clean Ta(110), ordered monolayer of the phosphonic acid C4H11O3P (R-PO(OH)2 → RPO3H* + ½ H2, R = butyl); rev-vdW-DF2 (remark: not checked against measurements; a small difference, which magnifies errors); ΔE per added molecule (4.35 → 5.21 molecules/nm², ΔE < 0 favorable) -2.7 eV
clean Pt(111), ordered monolayer of the phosphonic acid C18H39O3P (R-PO(OH)2 → RPO3H* + ½ H2, R = octadecyl); BEEF-vdW on rev-vdW-DF2 geometries (remark: not checked against measurements; a small difference, which magnifies errors); ΔE per added molecule (3.75 → 4.28 molecules/nm², ΔE < 0 favorable) -1.4 eV
bare Nb(110), ordered monolayer of the carboxylic acid C5H10O2 (R-COOH → RCOO* + ½ H2, R = butyl); r2SCAN+rVV10 on rev-vdW-DF2 geometries (remark: not checked against measurements; a small difference, which magnifies errors; at one density or more, a carboxylate has bent over, and binds through its carbon too); ΔE per added molecule (3.72 → 4.34 molecules/nm², ΔE < 0 favorable) -3.3 eV; ΔE per added molecule (4.34 → 5.21 molecules/nm², ΔE < 0 favorable) -2.7 eV
bare (001)-oriented monoclinic ZrO₂ surface, ordered monolayer of the sulfonic acid C12H26O3S (R-SO3H → RSO3* + H*, R = dodecyl, H* on a surface anion); rev-vdW-DF2 (remark: not checked against measurements; the surface may rebuild to a lower form; a small difference, which magnifies errors; at one density or more, includes a rearrangement of the surface); ΔE per added molecule (2.48 → 3.73 molecules/nm², ΔE < 0 favorable) -3.7 eV
clean Ir(111), ordered monolayer of the phosphonic acid C11H26NO3P (R-PO(OH)2 → RPO3H* + ½ H2, R = 11-aminoundecyl); rev-vdW-DF2 (remark: not checked against measurements; a thicker slab probably binds a little more strongly; a small difference, which magnifies errors); ΔE per added molecule (3.93 → 4.49 molecules/nm², ΔE < 0 favorable) -2.1 eV; ΔE per added molecule (4.49 → 5.24 molecules/nm², ΔE < 0 favorable) -1.3 eV
clean Co(0001), ordered monolayer of the thiol C12H10S (R-SH → RS* + ½ H2, R = biphenyl-4-yl); r2SCAN+rVV10 on rev-vdW-DF2 geometries (remark: not checked against measurements; a small difference, which magnifies errors); ΔE per added molecule (3.17 → 3.81 molecules/nm², ΔE < 0 favorable) -1.9 eV; ΔE per added molecule (3.81 → 4.76 molecules/nm², ΔE < 0 favorable) -2.3 eV
uncoated rutile-phase SnO₂(110), ordered monolayer of the phosphonic acid C2H7O3P (R-PO(OH)2 → RPO3H* + H*, R = ethyl, H* on a surface anion); r2SCAN+rVV10 on rev-vdW-DF2 geometries (remark: not checked against measurements; sensitive to the slab's thickness; a small difference, which magnifies errors; at one density or more, not every molecule is bonded to the surface; at one density or more, a proton has passed between the heads, so the equation gives their average form); ΔE per added molecule (3.11 → 4.66 molecules/nm², ΔE < 0 favorable) -1.3 eV
bare α-Al2O3(0001), ordered monolayer of the carboxylic acid C7HF5O2 (R-COOH → RCOO* + H*, R = pentafluorophenyl, H* on a surface anion); optB88-vdW on rev-vdW-DF2 geometries (remark: not checked against measurements; a small difference, which magnifies errors); ΔE per added molecule (2.56 → 3.41 molecules/nm², ΔE < 0 favorable) -3.5 eV
clean NiAl(110) surface, ordered monolayer of the amine C6H7N (R-NH2 → RNH2*, R = phenyl); r2SCAN+rVV10 on rev-vdW-DF2 geometries (remark: not checked against measurements; a small difference, which magnifies errors); ΔE per added molecule (3.46 → 4.33 molecules/nm², ΔE < 0 favorable) -0.6 eV
clean Ni(111), ordered monolayer of the sulfonic acid C12H26O3S (R-SO3H → RSO3* + ½ H2, R = dodecyl); r2SCAN+rVV10 on rev-vdW-DF2 geometries (remark: not checked against measurements; a small difference, which magnifies errors); ΔE per added molecule (3.21 → 3.85 molecules/nm², ΔE < 0 favorable) -2.1 eV; ΔE per added molecule (3.85 → 4.81 molecules/nm², ΔE < 0 favorable) -2.3 eV
clean β-Ga₂O₃ (010) surface, ordered monolayer of the phosphonic acid C8H19O3P (R-PO(OH)2 → RPO3H* + H*, R = octyl, H* on a surface anion); BEEF-vdW on rev-vdW-DF2 geometries (remark: not checked against measurements; the uncoated surface has a lower, rebuilt form; a small difference, which magnifies errors; at one density or more, protons moved, so the layer isn't quite the equation's product; at one density or more, includes a rearrangement of the surface); ΔE per added molecule (1.46 → 2.91 molecules/nm², ΔE < 0 favorable) -3.0 eV; ΔE per added molecule (2.91 → 4.37 molecules/nm², ΔE < 0 favorable) -2.1 eV
clean Cu(110), ordered monolayer of the thiol C12H26S (R-SH → RS* + ½ H2, R = dodecyl); r2SCAN+rVV10 on rev-vdW-DF2 geometries (remark: not checked against measurements; without the metal adatoms that real thiolates bind; a thicker slab binds a little more weakly; a small difference, which magnifies errors); ΔE per added molecule (3.72 → 4.46 molecules/nm², ΔE < 0 favorable) -3.2 eV; ΔE per added molecule (4.46 → 5.58 molecules/nm², ΔE < 0 favorable) -2.5 eV